Relaxed structures from a DFT study of interstitial He at the Frank partial of interstitial type in Si (Fd-3m)

They can include metastable forms and reference structures, such as a clean host or a free molecule. Learned potentials proposed many of the starting structures, and made any amorphous part.

The defect in the dipole's cell (HeSi624, charge -2), relaxed in r2SCAN:
625
Lattice="20.0514 -20.3168 -0.0005 20.2121 20.3168 -0.0013 0 0 15.3992" pbc="T T T"
Si 25.345 -12.393 0.019
Si 18.625 -9.756 0.017
Si 14.087 -9.152 0.002
Si 20.877 -9.013 0.038
Si 14.121 -6.76 0.042
Si 25.553 6.771 0.04
Si 18.802 9.02 0.037
Si 25.589 9.161 0.001
Si 21.054 9.764 0.016
Si 14.337 12.401 0.017
Si 25.361 -10.05 0.057
Si 27.647 -9.519 0.101
Si 27.646 -7.137 0.118
Si 20.905 -6.662 0.078
Si 29.912 -6.553 0.13
Si 23.185 -5.978 0.099
Si 16.353 -5.891 0.066
Si 23.228 -3.604 0.139
Si 16.375 -3.512 0.118
Si 11.802 -2.804 0.119
Si 18.65 -2.737 0.128
Si 21.024 2.744 0.127
Si 27.835 2.821 0.085
Si 23.297 3.52 0.116
Si 16.446 3.609 0.14
Si 23.322 5.899 0.065
Si 16.492 5.984 0.099
Si 9.769 6.563 0.131
Si 18.772 6.669 0.078
Si 12.034 7.147 0.119
Si 12.033 9.529 0.101
Si 14.319 10.058 0.057
Si 29.931 -4.156 0.174
Si 25.512 -2.899 0.165
Si 18.703 -0.366 0.193
Si 20.975 0.373 0.191
Si 14.161 2.901 0.168
Si 9.75 4.166 0.176
Si 25.49 -0.483 0.273
Si 14.175 0.482 0.281
Si 11.918 -0.291 0.424
Si 27.739 0.283 0.399
Si 8.304 -1.344 1.471
Si 31.483 1.352 1.466
Si 6.016 -1.142 1.595
Si 33.75 -1.129 1.649
Si 33.746 1.131 1.589
Si 19.745 -19.149 1.745
Si 35.857 -1.957 1.732
Si 5.953 1.12 1.652
Si 3.844 1.952 1.735
Si 37.811 1.981 1.727
Si 22.092 18.343 1.728
Si 19.945 19.155 1.745
Si 17.542 -15.992 1.832
Si 6.405 -4.78 1.838
Si 8.52 -3.64 1.839
Si 31.185 3.647 1.843
Si 33.286 4.793 1.836
Si 19.945 15.21 1.85
Si 22.142 16 1.831
Si 24.107 -16.064 1.866
Si 19.739 -15.203 1.851
Si 26.431 -13.252 1.943
Si 13.048 -13.197 1.866
Si 19.733 -12.871 1.896
Si 15.233 -12.223 1.886
Si 21.97 -12.146 1.918
Si 15.244 -9.863 1.924
Si 10.789 -9.568 1.89
Si 17.476 -9.015 1.945
Si 10.864 -7.196 1.885
Si 33.332 -4.732 1.893
Si 35.632 -4.255 1.865
Si 6.352 4.738 1.896
Si 28.813 7.2 1.885
Si 22.203 9.024 1.944
Si 28.889 9.572 1.888
Si 24.435 9.873 1.923
Si 17.711 12.153 1.916
Si 24.45 12.233 1.885
Si 19.949 12.878 1.894
Si 26.636 13.208 1.864
Si 13.25 13.259 1.942
Si 28.732 -10.438 2.03
Si 21.993 -9.81 1.96
Si 24.271 -9.185 1.984
Si 30.996 -7.49 2.039
Si 24.295 -6.822 2.02
Si 17.501 -6.652 1.987
Si 26.577 -6.203 2.046
Si 12.968 -6.015 1.97
Si 19.764 -5.883 2.006
Si 12.971 -3.584 2.034
Si 19.8 -3.52 2.049
Si 15.224 -2.725 2.05
Si 19.875 3.528 2.049
Si 26.693 3.599 2.036
Si 19.913 5.892 2.006
Si 26.704 6.026 1.969
Si 13.102 6.212 2.047
Si 22.176 6.661 1.986
Si 15.383 6.83 2.021
Si 8.684 7.499 2.04
Si 15.409 9.193 1.984
Si 17.687 9.818 1.959
Si 10.948 10.448 2.03
Si 26.613 -3.797 2.082
Si 28.892 -3.151 2.137
Si 22.086 -2.794 2.067
Si 22.113 -0.418 2.124
Si 17.566 0.426 2.125
He 29.115 1.944 2.111
Si 24.446 2.735 2.05
Si 17.59 2.802 2.067
Si 10.786 3.158 2.136
Si 13.064 3.805 2.083
Si 15.304 -0.332 2.178
Si 24.375 0.341 2.177
Si 28.8 -0.718 2.421
Si 10.877 0.72 2.424
Si 8.828 -0.071 3.333
Si 30.876 0.072 3.309
Si 5.041 -1.937 3.542
Si 34.665 1.945 3.55
Si 32.542 -1.589 3.569
Si 2.887 -1.165 3.643
Si 36.815 1.171 3.647
Si 7.153 1.593 3.572
Si 20.759 -18.345 3.675
Si 36.847 -1.145 3.658
Si 2.844 1.149 3.66
Si 18.933 18.352 3.676
Si 20.818 -16.001 3.771
Si 23.036 -15.264 3.794
Si 16.445 -15.224 3.764
Si 23.063 -12.95 3.84
Si 16.402 -12.9 3.807
Si 18.619 -12.098 3.825
Si 11.935 -10.227 3.816
Si 9.714 -6.543 3.801
Si 5.199 -4.228 3.753
Si 9.744 -4.156 3.788
Si 32.246 -3.874 3.814
Si 7.437 3.879 3.817
Si 29.934 4.166 3.796
Si 34.487 4.234 3.753
Si 29.965 6.55 3.8
Si 32.087 7.727 3.794
Si 27.744 10.233 3.815
Si 21.063 12.106 3.823
Si 27.806 12.595 3.794
Si 23.28 12.909 3.806
Si 16.619 12.955 3.839
Si 23.24 15.232 3.762
Si 16.65 15.269 3.795
Si 18.867 16.008 3.771
Si 25.345 -12.393 3.869
Si 25.361 -10.05 3.907
Si 18.626 -9.756 3.867
Si 14.088 -9.151 3.852
Si 20.877 -9.012 3.888
Si 14.121 -6.759 3.892
Si 20.906 -6.661 3.928
Si 23.186 -5.975 3.949
Si 16.353 -5.891 3.916
Si 23.322 5.899 3.916
Si 16.492 5.984 3.949
Si 18.772 6.669 3.928
Si 25.553 6.77 3.892
Si 18.802 9.02 3.887
Si 25.589 9.161 3.852
Si 21.054 9.764 3.866
Si 14.319 10.058 3.907
Si 14.337 12.401 3.868
Si 27.647 -9.519 3.951
Si 27.646 -7.137 3.967
Si 29.912 -6.554 3.98
Si 29.932 -4.158 4.025
Si 23.231 -3.6 3.989
Si 16.375 -3.512 3.968
Si 25.516 -2.892 4.017
Si 11.802 -2.804 3.969
Si 18.65 -2.737 3.978
Si 18.703 -0.366 4.042
Si 20.974 0.373 4.041
Si 21.023 2.744 3.979
Si 27.835 2.849 4.017
Si 14.161 2.901 4.017
Si 23.296 3.52 3.969
Si 16.446 3.609 3.989
Si 9.75 4.166 4.026
Si 9.769 6.563 3.981
Si 12.033 7.147 3.968
Si 12.033 9.528 3.951
Si 25.506 -0.474 4.131
Si 14.175 0.482 4.131
Si 11.918 -0.291 4.274
Si 27.758 0.309 4.278
Si 8.304 -1.344 5.32
Si 31.381 1.348 5.307
Si 6.017 -1.142 5.445
Si 33.669 1.147 5.44
Si 33.736 -1.115 5.502
Si 5.953 1.12 5.502
Si 19.75 -19.149 5.598
Si 35.845 -1.946 5.583
Si 3.843 1.952 5.585
Si 37.816 1.981 5.582
Si 22.093 18.343 5.578
Si 19.946 19.155 5.596
Si 24.107 -16.064 5.716
Si 17.543 -15.992 5.683
Si 19.739 -15.203 5.701
Si 13.046 -13.203 5.716
Si 19.733 -12.871 5.746
Si 15.231 -12.224 5.736
Si 10.79 -9.567 5.741
Si 10.864 -7.196 5.736
Si 6.405 -4.78 5.688
Si 33.329 -4.731 5.744
Si 35.627 -4.246 5.714
Si 8.52 -3.64 5.689
Si 31.164 3.644 5.691
Si 6.353 4.738 5.745
Si 33.279 4.785 5.688
Si 28.815 7.203 5.736
Si 28.889 9.574 5.74
Si 24.45 12.233 5.735
Si 19.949 12.879 5.744
Si 26.636 13.208 5.714
Si 19.945 15.211 5.7
Si 22.142 16 5.682
Si 26.431 -13.252 5.793
Si 21.97 -12.145 5.768
Si 15.244 -9.864 5.774
Si 21.993 -9.81 5.81
Si 24.271 -9.184 5.834
Si 17.476 -9.015 5.795
Si 17.501 -6.652 5.837
Si 12.968 -6.014 5.82
Si 26.702 6.036 5.827
Si 22.175 6.661 5.837
Si 22.203 9.024 5.795
Si 15.409 9.193 5.834
Si 17.687 9.817 5.809
Si 24.434 9.874 5.774
Si 17.711 12.153 5.767
Si 13.25 13.26 5.792
Si 28.732 -10.439 5.88
Si 30.996 -7.49 5.889
Si 24.296 -6.821 5.87
Si 26.577 -6.203 5.896
Si 19.764 -5.883 5.856
Si 26.615 -3.796 5.931
Si 12.971 -3.584 5.884
Si 19.801 -3.52 5.899
Si 22.087 -2.793 5.917
Si 15.224 -2.725 5.9
Si 24.439 2.735 5.906
Si 17.589 2.802 5.918
Si 19.874 3.528 5.899
Si 26.678 3.613 5.918
Si 13.064 3.805 5.933
Si 19.913 5.892 5.856
Si 13.102 6.212 5.896
Si 15.383 6.83 5.87
Si 8.684 7.499 5.89
Si 10.948 10.447 5.88
Si 28.894 -3.148 5.984
Si 22.112 -0.418 5.974
Si 15.304 -0.332 6.028
Si 24.374 0.341 6.028
Si 17.566 0.426 5.975
Si 10.786 3.158 5.986
Si 28.803 -0.71 6.27
Si 10.878 0.72 6.274
Si 8.828 -0.071 7.182
Si 30.856 0.08 7.173
Si 5.042 -1.937 7.392
Si 32.53 -1.585 7.419
Si 7.154 1.593 7.421
Si 34.644 1.943 7.388
Si 20.761 -18.345 7.527
Si 2.888 -1.166 7.494
Si 36.844 -1.143 7.508
Si 2.846 1.149 7.511
Si 36.8 1.172 7.49
Si 18.93 18.353 7.525
Si 20.818 -16.001 7.621
Si 23.036 -15.264 7.644
Si 16.443 -15.225 7.614
Si 5.199 -4.228 7.603
Si 9.745 -4.156 7.638
Si 29.937 4.161 7.639
Si 34.485 4.233 7.602
Si 32.086 7.727 7.644
Si 27.806 12.596 7.644
Si 23.24 15.232 7.613
Si 16.647 15.272 7.643
Si 18.865 16.009 7.62
Si 16.401 -12.901 7.657
Si 23.064 -12.95 7.69
Si 25.345 -12.393 7.719
Si 18.618 -12.098 7.674
Si 11.936 -10.227 7.666
Si 18.625 -9.756 7.717
Si 14.088 -9.151 7.702
Si 20.877 -9.012 7.738
Si 14.122 -6.759 7.742
Si 9.714 -6.542 7.651
Si 32.244 -3.871 7.664
Si 7.437 3.879 7.667
Si 29.965 6.548 7.65
Si 25.551 6.776 7.747
Si 18.802 9.02 7.737
Si 25.589 9.165 7.704
Si 21.053 9.765 7.716
Si 27.743 10.234 7.666
Si 21.063 12.106 7.673
Si 14.336 12.402 7.718
Si 23.28 12.909 7.655
Si 16.618 12.958 7.688
Si 25.361 -10.05 7.757
Si 27.647 -9.519 7.801
Si 27.646 -7.138 7.817
Si 20.907 -6.661 7.778
Si 29.911 -6.554 7.829
Si 23.186 -5.975 7.798
Si 16.353 -5.89 7.766
Si 23.231 -3.6 7.839
Si 16.375 -3.511 7.817
Si 11.802 -2.803 7.819
Si 18.65 -2.737 7.828
Si 21.021 2.744 7.83
Si 27.875 2.813 7.825
Si 23.293 3.521 7.823
Si 16.445 3.609 7.839
Si 23.322 5.9 7.767
Si 16.491 5.984 7.799
Si 9.769 6.563 7.83
Si 18.771 6.669 7.778
Si 12.034 7.147 7.818
Si 12.033 9.528 7.801
Si 14.319 10.058 7.757
Si 29.93 -4.158 7.873
Si 25.517 -2.892 7.866
Si 18.703 -0.366 7.892
Si 20.974 0.373 7.892
Si 14.16 2.901 7.867
Si 9.75 4.166 7.876
Si 25.505 -0.473 7.979
Si 14.174 0.482 7.981
Si 11.918 -0.291 8.123
Si 27.762 0.299 8.121
Si 8.305 -1.344 9.17
Si 31.381 1.35 9.165
Si 6.017 -1.142 9.295
Si 33.669 1.148 9.291
Si 19.743 -19.148 9.445
Si 35.841 -1.944 9.433
Si 33.73 -1.114 9.351
Si 5.956 1.12 9.352
Si 3.847 1.952 9.434
Si 37.807 1.981 9.426
Si 22.092 18.343 9.428
Si 19.945 19.156 9.445
Si 17.541 -15.993 9.533
Si 6.405 -4.78 9.538
Si 8.52 -3.64 9.54
Si 31.161 3.645 9.54
Si 33.277 4.785 9.536
Si 19.944 15.211 9.55
Si 22.142 16 9.531
Si 24.108 -16.063 9.566
Si 19.738 -15.203 9.551
Si 26.432 -13.252 9.643
Si 13.045 -13.203 9.566
Si 19.733 -12.871 9.595
Si 15.23 -12.225 9.586
Si 21.97 -12.146 9.617
Si 15.244 -9.865 9.624
Si 10.79 -9.567 9.59
Si 17.475 -9.015 9.645
Si 10.865 -7.196 9.585
Si 33.328 -4.73 9.593
Si 35.626 -4.245 9.564
Si 6.353 4.739 9.595
Si 28.815 7.202 9.584
Si 22.202 9.025 9.644
Si 28.89 9.573 9.589
Si 24.433 9.877 9.624
Si 17.711 12.154 9.616
Si 24.449 12.235 9.585
Si 19.948 12.879 9.594
Si 26.636 13.208 9.564
Si 13.249 13.261 9.642
Si 28.732 -10.439 9.729
Si 21.993 -9.81 9.659
Si 24.271 -9.184 9.684
Si 30.996 -7.49 9.738
Si 24.296 -6.821 9.72
Si 17.501 -6.652 9.686
Si 26.577 -6.203 9.745
Si 12.969 -6.014 9.67
Si 19.764 -5.884 9.706
Si 12.972 -3.583 9.734
Si 19.801 -3.52 9.748
Si 15.224 -2.725 9.749
Si 24.452 2.733 9.75
Si 19.871 3.528 9.749
Si 26.705 3.593 9.736
Si 19.912 5.892 9.706
Si 26.709 6.024 9.67
Si 13.102 6.212 9.746
Si 22.174 6.662 9.687
Si 15.383 6.83 9.72
Si 8.685 7.499 9.74
Si 15.409 9.193 9.684
Si 17.686 9.819 9.659
Si 10.948 10.447 9.729
Si 26.615 -3.796 9.781
Si 28.894 -3.149 9.833
Si 22.087 -2.794 9.767
Si 22.113 -0.419 9.824
Si 17.565 0.427 9.824
Si 17.587 2.802 9.767
Si 10.786 3.158 9.836
Si 13.064 3.805 9.783
Si 15.303 -0.332 9.878
Si 24.376 0.34 9.877
Si 28.805 -0.711 10.12
Si 10.878 0.72 10.124
Si 8.828 -0.071 11.032
Si 30.856 0.08 11.029
Si 5.042 -1.937 11.242
Si 34.646 1.943 11.238
Si 32.529 -1.586 11.27
Si 2.888 -1.165 11.342
Si 36.801 1.172 11.34
Si 7.154 1.593 11.272
Si 20.762 -18.345 11.371
Si 36.843 -1.143 11.356
Si 2.847 1.149 11.357
Si 18.93 18.353 11.374
Si 20.818 -16.001 11.47
Si 23.036 -15.264 11.493
Si 16.442 -15.225 11.463
Si 16.4 -12.901 11.507
Si 23.064 -12.95 11.539
Si 18.618 -12.098 11.524
Si 11.935 -10.228 11.515
Si 9.715 -6.542 11.5
Si 5.199 -4.227 11.453
Si 9.745 -4.156 11.488
Si 32.244 -3.872 11.514
Si 7.437 3.879 11.517
Si 29.936 4.162 11.489
Si 34.484 4.233 11.452
Si 29.965 6.547 11.499
Si 32.086 7.726 11.494
Si 25.589 9.162 11.549
Si 27.744 10.232 11.515
Si 21.063 12.107 11.523
Si 27.807 12.595 11.494
Si 23.28 12.91 11.505
Si 16.618 12.958 11.538
Si 23.24 15.233 11.462
Si 16.647 15.273 11.492
Si 18.865 16.009 11.47
Si 25.345 -12.393 11.568
Si 25.361 -10.05 11.607
Si 18.625 -9.756 11.566
Si 14.088 -9.151 11.552
Si 20.877 -9.012 11.587
Si 14.122 -6.759 11.591
Si 20.906 -6.661 11.627
Si 23.187 -5.975 11.648
Si 16.353 -5.891 11.615
Si 23.322 5.899 11.614
Si 16.491 5.984 11.649
Si 18.771 6.669 11.627
Si 25.552 6.772 11.587
Si 18.802 9.02 11.587
Si 21.053 9.765 11.566
Si 14.319 10.059 11.606
Si 14.336 12.402 11.567
Si 27.647 -9.52 11.651
Si 27.646 -7.138 11.667
Si 29.912 -6.555 11.678
Si 29.93 -4.159 11.722
Si 23.232 -3.6 11.688
Si 16.375 -3.512 11.667
Si 25.518 -2.892 11.716
Si 11.802 -2.803 11.669
Si 18.65 -2.737 11.677
Si 18.701 -0.366 11.741
Si 20.972 0.373 11.739
Si 21.022 2.744 11.675
Si 27.876 2.812 11.666
Si 14.16 2.901 11.717
Si 23.294 3.52 11.663
Si 16.445 3.609 11.689
Si 9.75 4.166 11.726
Si 9.769 6.563 11.68
Si 12.034 7.147 11.668
Si 12.033 9.529 11.651
Si 25.508 -0.474 11.829
Si 14.175 0.482 11.831
Si 11.919 -0.29 11.973
Si 27.767 0.299 11.971
Si 8.304 -1.344 13.02
Si 31.384 1.351 13.018
Si 6.017 -1.142 13.145
Si 33.671 1.147 13.14
Si 33.733 -1.115 13.2
Si 5.953 1.12 13.202
Si 19.752 -19.149 13.291
Si 35.844 -1.945 13.282
Si 3.843 1.952 13.285
Si 37.819 1.982 13.269
Si 22.093 18.343 13.277
Si 19.946 19.156 13.293
Si 24.108 -16.064 13.415
Si 17.543 -15.992 13.381
Si 19.739 -15.203 13.4
Si 13.045 -13.203 13.416
Si 19.733 -12.87 13.445
Si 15.23 -12.225 13.436
Si 10.789 -9.568 13.439
Si 10.864 -7.196 13.435
Si 6.405 -4.78 13.387
Si 33.329 -4.73 13.443
Si 35.626 -4.246 13.414
Si 8.52 -3.64 13.389
Si 31.16 3.645 13.392
Si 6.353 4.738 13.445
Si 33.276 4.785 13.386
Si 28.816 7.199 13.435
Si 28.89 9.571 13.439
Si 24.45 12.233 13.434
Si 19.949 12.879 13.444
Si 26.636 13.208 13.413
Si 19.945 15.211 13.399
Si 22.142 16 13.381
Si 26.431 -13.252 13.493
Si 21.971 -12.145 13.467
Si 15.243 -9.865 13.473
Si 21.993 -9.81 13.509
Si 24.271 -9.184 13.534
Si 17.475 -9.015 13.495
Si 17.501 -6.653 13.536
Si 12.968 -6.014 13.519
Si 26.703 6.031 13.514
Si 22.175 6.661 13.535
Si 22.203 9.024 13.494
Si 15.409 9.193 13.533
Si 17.686 9.818 13.508
Si 24.434 9.874 13.472
Si 17.711 12.153 13.465
Si 13.249 13.261 13.492
Si 28.732 -10.438 13.579
Si 30.996 -7.489 13.588
Si 24.296 -6.821 13.57
Si 26.578 -6.203 13.595
Si 19.764 -5.884 13.556
Si 26.616 -3.796 13.63
Si 12.972 -3.584 13.584
Si 19.8 -3.521 13.598
Si 22.086 -2.794 13.616
Si 15.224 -2.725 13.599
Si 24.442 2.734 13.594
Si 17.589 2.802 13.617
Si 19.875 3.528 13.598
Si 26.685 3.605 13.562
Si 13.064 3.805 13.633
Si 19.913 5.892 13.555
Si 13.102 6.212 13.596
Si 15.383 6.83 13.57
Si 8.684 7.499 13.59
Si 10.948 10.448 13.58
Si 28.897 -3.15 13.681
Si 22.108 -0.419 13.671
Si 15.304 -0.332 13.728
Si 24.369 0.34 13.721
Si 17.566 0.426 13.674
Si 10.786 3.158 13.686
Si 28.814 -0.713 13.969
Si 10.877 0.72 13.974
Si 8.827 -0.071 14.882
Si 30.865 0.087 14.888
Si 5.041 -1.937 15.092
Si 32.535 -1.584 15.121
Si 7.153 1.593 15.121
Si 34.669 1.947 15.074
Si 20.759 -18.345 15.224
Si 2.887 -1.165 15.193
Si 36.847 -1.143 15.205
Si 2.845 1.149 15.209
Si 36.819 1.172 15.182
Si 18.933 18.352 15.223
Si 20.818 -16.001 15.32
Si 23.036 -15.264 15.343
Si 16.445 -15.224 15.312
Si 9.714 -6.543 15.35
Si 5.199 -4.228 15.302
Si 9.745 -4.156 15.337
Si 29.93 4.147 15.342
Si 34.487 4.234 15.299
Si 32.084 7.723 15.344
Si 27.806 12.596 15.343
Si 23.241 15.232 15.312
Si 16.649 15.269 15.34
Si 18.867 16.008 15.319
Si 16.402 -12.9 15.355
Si 23.064 -12.95 15.389
Si 18.619 -12.098 15.373
Si 11.934 -10.229 15.365
Si 32.245 -3.871 15.365
Si 7.437 3.879 15.367
Si 29.963 6.537 15.352
Si 27.743 10.233 15.364
Si 21.063 12.106 15.372
Si 23.28 12.908 15.355
Si 16.619 12.956 15.387
